Relaxed structures from a DFT study of interstitial H at the P core of the 30° Shockley partial in InP (F-43m)

They can include metastable forms and reference structures, such as a clean host or a free molecule. Learned potentials proposed many of the starting structures, and made any amorphous part.

The defect in the dipole's cell (HIn288P288, charge +1), relaxed in r2SCAN:
577
Lattice="22.3452 -20.4671 0.9988 21.172 20.4671 -0.9253 0 0 16.707" pbc="T T T"
P 13.01 9.786 -0.404
In 27.548 7.241 -0.25
P 27.523 9.791 -0.253
In 15.438 10.623 -0.276
In 29.918 10.668 -0.339
P 15.467 13.19 -0.254
P 17.896 6.384 -0.226
P 25.15 6.379 -0.187
In 20.311 7.226 -0.189
P 20.29 9.784 -0.207
In 22.703 10.635 -0.201
P 22.712 13.192 -0.165
In 17.894 14.035 -0.174
In 25.122 14.052 -0.201
P 22.815 2.968 -0.101
In 25.212 3.827 -0.126
P 17.962 16.597 -0.08
P 25.165 16.608 -0.115
In 20.392 17.463 -0.055
In 22.95 0.416 0.039
P 13.345 -0.443 0.06
In 28.003 -2.998 0.246
In 13.48 -2.991 0.264
P 30.528 -7.241 0.396
In 11.141 -6.413 0.445
P 11.1 -3.871 0.421
P 32.968 -3.76 0.376
In 32.946 -6.356 0.489
P 8.739 -7.26 0.621
In 6.399 -2.986 0.736
In 35.418 -3.025 0.809
H 9.633 -0.607 0.931
P 6.572 -0.424 0.89
In 4.189 0.439 0.968
P 42.929 -0.445 1.12
P 35.719 -0.459 1.181
In 40.549 0.431 1.176
P 4.426 2.99 1.245
In 6.877 3.818 1.312
P 6.929 6.381 1.428
In 35.994 3.935 1.471
P 35.985 6.465 1.539
In 33.554 0.675 1.582
In 9.368 7.19 1.616
P 11.882 2.935 1.729
P 33.572 3.156 1.695
In 31.15 7.299 1.714
P 31.136 9.839 1.735
In 11.797 10.652 1.667
In 14.296 3.824 1.845
P 14.246 6.383 1.766
P 28.765 6.406 1.837
P 16.657 9.786 1.823
In 26.308 10.628 1.843
In 28.797 3.859 1.88
P 21.524 6.374 1.907
In 16.67 7.224 1.851
In 23.93 7.225 1.898
P 23.903 9.778 1.886
In 19.078 10.629 1.879
P 19.1 13.19 1.914
P 26.298 13.178 1.88
In 21.518 14.045 1.932
P 19.18 2.973 1.955
P 26.424 2.969 1.969
In 21.589 3.819 1.974
P 21.58 16.604 2.023
In 23.999 17.475 1.995
P 16.904 -0.424 2.139
P 24.197 -0.443 2.124
P 31.392 -0.436 2.095
In 19.312 0.421 2.114
In 26.588 0.42 2.103
In 21.951 -16.617 2.248
In 12.234 0.433 2.174
P 19.533 -17.479 2.287
P 22.012 -14.059 2.333
In 24.432 -13.209 2.346
P 19.591 -7.232 2.349
In 22.002 -6.391 2.338
P 21.937 -3.836 2.261
In 17.075 -2.975 2.277
In 24.347 -2.996 2.277
P 9.93 -0.62 2.319
In 17.226 -13.172 2.383
P 17.211 -10.626 2.414
P 24.452 -10.649 2.373
In 19.622 -9.785 2.369
In 26.875 -9.813 2.422
P 26.867 -7.248 2.389
In 14.74 -6.382 2.424
P 14.676 -3.828 2.365
P 29.254 -3.834 2.368
In 31.681 -2.997 2.426
In 12.367 -9.768 2.537
In 29.288 -6.406 2.466
P 31.73 -10.696 2.566
P 12.331 -7.216 2.554
P 34.162 -7.232 2.606
In 9.941 -3.15 2.584
In 7.526 -6.446 2.726
In 36.598 -6.421 2.824
P 7.531 -3.905 2.808
P 36.648 -3.847 2.909
In 39.098 -3.016 3.006
In 7.728 0.459 3.039
P 3.018 -0.432 3.076
In 0.621 0.43 3.143
P 39.292 -0.452 3.23
In 36.939 0.477 3.3
P 8.101 2.969 3.431
P 37.109 3.016 3.551
In 34.782 7.291 3.643
P 10.582 6.306 3.736
In 10.578 3.718 3.762
In 32.327 3.952 3.802
P 32.365 6.477 3.793
In 12.999 7.201 3.838
P 13.008 9.78 3.777
In 29.924 10.662 3.836
In 27.545 7.247 3.928
P 27.524 9.795 3.924
In 15.432 10.628 3.901
P 15.459 13.198 3.924
P 15.53 2.967 3.969
P 29.994 3.004 3.984
In 17.951 3.816 4.029
In 25.206 3.829 4.048
P 17.89 6.374 3.953
P 25.149 6.38 3.986
In 20.307 7.22 3.99
P 20.288 9.778 3.97
In 22.7 10.631 3.978
P 22.712 13.189 4.015
In 17.888 14.037 4.001
In 25.122 14.047 3.985
P 22.814 2.967 4.069
P 17.948 16.6 4.094
P 25.172 16.606 4.072
In 20.378 17.464 4.117
P 27.79 -0.455 4.216
P 20.572 -0.438 4.188
In 15.689 0.42 4.236
In 22.964 0.416 4.188
In 30.144 0.47 4.159
P 23.14 -17.478 4.332
In 25.568 -16.624 4.339
In 20.711 -2.989 4.336
In 18.358 -16.604 4.385
P 25.634 -14.064 4.435
In 20.814 -13.2 4.426
P 23.218 -7.242 4.433
In 18.374 -6.389 4.433
P 18.31 -3.837 4.355
P 25.579 -3.847 4.383
In 27.996 -3.009 4.432
P 13.27 -0.433 4.37
P 18.398 -14.051 4.463
In 28.062 -13.224 4.508
P 28.091 -10.658 4.524
P 20.822 -10.644 4.456
In 16.001 -9.788 4.509
In 23.238 -9.8 4.457
P 15.97 -7.241 4.491
In 25.636 -6.408 4.467
In 13.484 -2.985 4.464
P 13.594 -10.639 4.59
In 30.518 -9.821 4.635
P 30.525 -7.241 4.578
P 32.969 -3.771 4.575
In 11.133 -6.394 4.678
In 32.947 -6.367 4.673
P 11.092 -3.829 4.735
P 8.737 -7.261 4.804
In 6.416 -3.014 4.94
In 35.418 -3.012 4.998
P 6.63 -0.453 5.143
In 4.225 0.429 5.186
P 42.881 -0.44 5.269
In 40.494 0.433 5.337
P 35.686 -0.443 5.364
P 4.429 2.985 5.43
In 6.869 3.829 5.513
P 6.926 6.389 5.609
In 35.983 3.93 5.67
P 35.978 6.461 5.723
In 9.365 7.193 5.797
In 11.796 10.652 5.847
In 33.53 0.677 5.887
P 11.838 2.878 5.93
P 33.558 3.16 5.891
P 14.231 6.351 5.947
In 31.14 7.294 5.895
P 31.136 9.83 5.908
In 14.272 3.782 6.032
P 28.756 6.403 6.011
In 16.656 7.209 6.028
P 16.649 9.773 5.996
In 26.31 10.627 6.023
P 19.197 2.974 6.127
P 26.408 2.966 6.142
In 28.779 3.859 6.076
P 21.53 6.375 6.083
In 23.936 7.224 6.076
P 23.905 9.777 6.063
In 19.071 10.621 6.055
P 19.093 13.183 6.086
P 26.302 13.176 6.064
In 21.51 14.04 6.108
In 21.603 3.822 6.151
P 21.566 16.599 6.192
In 23.98 17.472 6.173
P 24.163 -0.451 6.293
P 31.36 -0.45 6.282
P 16.998 -0.442 6.274
In 19.382 0.424 6.267
In 26.544 0.416 6.277
In 21.939 -16.617 6.425
P 21.93 -3.841 6.435
In 17.112 -2.993 6.444
P 19.518 -17.48 6.466
P 22.004 -14.06 6.51
In 24.425 -13.209 6.522
In 19.618 -9.788 6.546
P 19.586 -7.236 6.524
In 21.996 -6.395 6.514
P 14.725 -3.865 6.517
In 24.339 -3.002 6.452
In 12.106 0.387 6.55
In 17.219 -13.176 6.564
P 17.206 -10.63 6.592
P 24.447 -10.65 6.55
In 26.871 -9.816 6.606
P 26.861 -7.251 6.57
In 14.768 -6.414 6.59
In 29.282 -6.41 6.65
P 29.244 -3.838 6.553
In 31.673 -3.008 6.626
P 31.728 -10.695 6.744
In 12.385 -9.839 6.695
P 12.38 -7.304 6.696
P 34.161 -7.234 6.789
In 7.533 -6.451 6.916
In 9.93 -3.111 6.93
In 36.591 -6.407 7.005
P 7.528 -3.909 7.022
P 36.633 -3.834 7.101
In 39.084 -3.008 7.183
P 2.964 -0.433 7.233
In 0.58 0.435 7.287
In 7.667 0.436 7.332
P 39.262 -0.446 7.404
In 36.894 0.464 7.535
P 8.089 2.96 7.613
P 37.093 3.012 7.746
P 9.937 -0.639 7.759
In 34.774 7.278 7.838
P 10.576 6.31 7.913
In 10.566 3.725 7.959
In 32.319 3.952 8.012
P 32.352 6.481 7.969
In 12.996 7.2 8.015
P 13.006 9.778 7.953
In 29.916 10.643 8.014
P 15.562 2.969 8.14
P 17.899 6.384 8.127
In 27.546 7.232 8.115
P 20.288 9.781 8.146
P 27.519 9.78 8.103
In 15.431 10.624 8.075
P 15.46 13.192 8.092
P 29.98 2.999 8.156
In 17.973 3.83 8.199
In 25.214 3.822 8.236
P 25.149 6.374 8.166
In 20.315 7.225 8.166
In 22.7 10.63 8.155
P 22.704 13.185 8.191
In 17.887 14.034 8.174
In 25.112 14.04 8.164
P 25.136 16.592 8.25
In 30.093 0.459 8.328
P 22.819 2.965 8.25
P 17.948 16.595 8.259
In 20.373 17.464 8.289
P 27.737 -0.457 8.376
P 20.576 -0.436 8.38
In 15.868 0.434 8.37
In 22.969 0.414 8.378
P 23.13 -17.477 8.506
In 25.559 -16.619 8.519
P 18.319 -3.84 8.54
In 20.718 -2.988 8.516
P 13.535 -0.493 8.463
In 18.336 -16.607 8.567
P 18.391 -14.053 8.643
P 25.629 -14.061 8.61
In 20.806 -13.201 8.604
P 20.816 -10.645 8.633
In 23.232 -9.802 8.635
P 23.21 -7.245 8.61
In 18.378 -6.393 8.615
In 25.627 -6.41 8.645
P 25.566 -3.851 8.56
In 13.555 -3.047 8.628
In 27.978 -3.004 8.614
In 28.062 -13.234 8.698
P 28.09 -10.666 8.706
In 15.999 -9.796 8.692
P 15.975 -7.248 8.678
P 13.594 -10.651 8.782
In 30.516 -9.822 8.814
P 30.525 -7.243 8.756
In 11.185 -6.573 8.823
P 11.236 -4.064 8.846
P 32.976 -3.768 8.759
In 32.946 -6.357 8.854
P 8.745 -7.288 8.981
In 6.36 -2.996 9.126
In 35.417 -2.936 9.19
P 6.419 -0.446 9.343
P 42.888 -0.442 9.432
In 4.08 0.454 9.376
In 40.51 0.431 9.488
P 35.589 -0.387 9.571
P 4.409 2.995 9.613
In 6.875 3.795 9.711
P 6.926 6.363 9.796
In 35.927 3.901 9.866
P 35.975 6.442 9.911
P 9.995 -0.658 10.013
In 9.361 7.189 9.978
In 11.794 10.653 10.024
P 11.9 2.905 10.078
P 33.521 3.129 10.054
P 14.249 6.374 10.119
In 31.138 7.3 10.074
P 31.137 9.833 10.089
In 14.307 3.812 10.2
P 28.762 6.388 10.195
In 16.67 7.222 10.204
P 16.655 9.783 10.171
P 23.911 9.782 10.24
In 19.075 10.627 10.232
In 26.317 10.636 10.2
P 26.317 13.187 10.234
P 19.202 2.978 10.306
P 26.425 2.965 10.33
In 21.606 3.825 10.329
In 28.811 3.836 10.278
P 21.534 6.379 10.26
In 23.941 7.228 10.255
P 19.089 13.186 10.264
In 21.505 14.04 10.286
P 31.259 -0.463 10.39
P 21.549 16.597 10.371
In 23.96 17.469 10.352
P 17.015 -0.434 10.49
P 24.17 -0.448 10.485
In 12.271 0.384 10.482
In 19.395 0.429 10.471
In 26.557 0.414 10.469
P 19.514 -17.482 10.637
In 21.929 -16.614 10.599
P 21.928 -3.84 10.62
In 17.126 -2.986 10.631
In 24.337 -3 10.634
P 22.001 -14.058 10.685
In 17.209 -13.183 10.746
In 24.421 -13.21 10.7
P 24.442 -10.651 10.727
In 19.614 -9.79 10.726
P 26.852 -7.257 10.747
P 19.585 -7.237 10.708
In 21.995 -6.395 10.694
P 14.746 -3.867 10.723
P 29.225 -3.853 10.727
In 33.498 0.664 10.685
P 17.205 -10.634 10.775
In 26.866 -9.82 10.783
In 14.773 -6.415 10.777
In 29.272 -6.416 10.824
In 31.638 -2.975 10.773
P 31.727 -10.697 10.921
In 12.392 -9.85 10.899
P 12.393 -7.321 10.914
In 9.995 -3.117 10.855
P 34.163 -7.233 10.965
In 7.547 -6.42 11.084
In 36.596 -6.411 11.172
P 7.572 -3.876 11.162
P 36.656 -3.845 11.254
In 39.105 -3.015 11.358
P 2.891 -0.44 11.43
In 7.878 0.347 11.351
In 0.528 0.441 11.483
P 39.351 -0.463 11.573
In 36.972 0.381 11.652
P 8.156 2.894 11.775
P 37.098 2.959 11.907
In 34.779 7.288 12.017
In 10.61 3.71 12.118
P 10.589 6.302 12.081
P 13.009 9.781 12.128
In 32.377 3.999 12.175
P 32.352 6.52 12.157
In 13.003 7.203 12.188
In 29.924 10.664 12.189
P 15.557 2.975 12.316
P 30.042 2.969 12.342
P 17.9 6.383 12.304
P 25.155 6.378 12.344
In 20.315 7.227 12.342
In 27.553 7.242 12.286
P 20.291 9.783 12.322
P 27.527 9.791 12.279
In 15.434 10.626 12.251
In 22.704 10.634 12.33
P 15.46 13.193 12.268
In 25.121 14.051 12.331
P 22.821 2.969 12.43
In 17.968 3.827 12.376
In 25.216 3.825 12.412
P 22.711 13.19 12.364
In 17.886 14.034 12.356
P 17.947 16.594 12.449
P 25.164 16.603 12.409
In 15.762 0.427 12.538
In 30.124 0.395 12.521
In 20.371 17.463 12.475
P 27.744 -0.458 12.583
P 13.388 -0.45 12.617
P 20.585 -0.433 12.577
In 22.977 0.418 12.569
P 23.119 -17.473 12.681
In 18.32 -16.619 12.737
In 25.549 -16.612 12.699
P 25.563 -3.852 12.741
P 18.32 -3.835 12.732
In 20.719 -2.986 12.703
P 18.392 -14.061 12.819
P 25.627 -14.054 12.789
In 20.804 -13.205 12.782
P 20.815 -10.647 12.813
In 23.23 -9.802 12.814
P 23.209 -7.245 12.791
In 18.379 -6.387 12.799
In 25.627 -6.41 12.823
In 13.507 -3.001 12.781
In 27.976 -3.005 12.789
In 28.063 -13.233 12.873
P 28.093 -10.664 12.88
In 16.005 -9.786 12.875
P 15.978 -7.239 12.868
P 30.532 -7.237 12.928
P 32.986 -3.741 12.91
P 13.604 -10.644 12.98
In 30.519 -9.816 12.99
In 11.162 -6.441 12.976
In 32.948 -6.334 13.021
P 11.145 -3.908 12.968
P 8.751 -7.263 13.152
In 6.396 -2.973 13.275
In 35.455 -2.989 13.352
P 6.512 -0.422 13.402
In 4.146 0.438 13.488
In 33.597 0.658 13.494
P 42.886 -0.445 13.646
In 40.51 0.429 13.697
P 35.837 -0.478 13.786
P 4.426 2.986 13.773
In 6.898 3.767 13.852
In 35.963 3.915 14.008
P 6.936 6.346 13.955
P 35.989 6.453 14.085
In 9.367 7.183 14.142
P 9.8 -0.583 14.238
P 33.579 3.106 14.226
In 11.794 10.655 14.195
P 11.894 2.915 14.26
P 14.249 6.375 14.294
In 31.14 7.314 14.258
P 16.657 9.786 14.348
P 31.135 9.849 14.271
In 14.297 3.811 14.376
In 28.816 3.841 14.403
P 21.532 6.378 14.437
P 28.765 6.395 14.369
In 16.669 7.224 14.379
In 23.939 7.228 14.429
P 23.909 9.782 14.416
In 19.078 10.629 14.408
In 26.315 10.637 14.373
P 19.097 13.189 14.441
P 26.311 13.186 14.407
P 19.194 2.978 14.485
P 26.43 2.969 14.505
In 21.6 3.824 14.506
In 21.514 14.045 14.46
P 21.572 16.603 14.547
In 23.989 17.474 14.515
P 16.962 -0.428 14.649
P 31.496 -0.379 14.601
In 19.355 0.427 14.642
P 24.174 -0.445 14.679
In 12.064 0.368 14.662
In 26.561 0.419 14.659
P 19.516 -17.481 14.81
In 21.93 -16.614 14.777
P 21.931 -3.837 14.805
In 17.093 -2.979 14.805
In 24.34 -2.997 14.815
P 22.005 -14.057 14.863
In 17.221 -13.174 14.919
In 24.424 -13.204 14.878
P 24.45 -10.645 14.903
In 19.619 -9.784 14.906
P 19.586 -7.231 14.891
P 26.868 -7.244 14.92
In 21.997 -6.391 14.875
P 14.7 -3.836 14.887
P 29.262 -3.826 14.893
In 31.675 -2.921 14.931
P 17.21 -10.627 14.957
In 26.874 -9.809 14.956
In 14.755 -6.386 14.95
In 29.29 -6.395 14.994
In 9.922 -2.961 15.036
P 31.729 -10.701 15.094
In 12.378 -9.797 15.065
P 12.361 -7.257 15.067
P 34.162 -7.23 15.133
In 7.54 -6.418 15.252
P 7.553 -3.881 15.333
In 36.6 -6.43 15.356
P 36.661 -3.866 15.445
In 39.103 -3.012 15.545
In 7.854 0.387 15.507
P 2.972 -0.433 15.587
In 0.59 0.435 15.661
P 39.35 -0.458 15.793
In 36.997 0.462 15.847
P 8.125 2.928 15.967
P 37.122 3.007 16.079
In 34.775 7.309 16.176
In 10.584 3.728 16.273
In 32.36 3.946 16.29
P 10.587 6.315 16.26
P 32.366 6.479 16.324
In 13.003 7.208 16.36
P 15.546 2.976 16.495
P 30.017 3.006 16.512
In 30.19 0.462 16.629
In 17.958 3.827 16.554
P 27.82 -0.444 16.744
In 15.729 0.427 16.712
P 20.55 -0.431 16.753
P 23.134 -17.475 16.853
In 18.358 -16.605 16.916
In 25.566 -16.619 16.861
P 18.297 -3.827 16.905
P 25.586 -3.841 16.914
In 20.702 -2.983 16.878
P 18.405 -14.051 16.995
P 25.634 -14.06 16.961
In 20.817 -13.198 16.959
In 28.069 -13.236 17.03
P 20.826 -10.642 16.989
In 15.995 -9.774 17.047
In 23.241 -9.797 16.99
P 15.959 -7.224 17.041
P 23.222 -7.239 16.965
In 18.367 -6.38 16.975
In 25.639 -6.402 16.996
P 28.094 -10.666 17.05
P 13.585 -10.615 17.149
In 30.52 -9.822 17.163
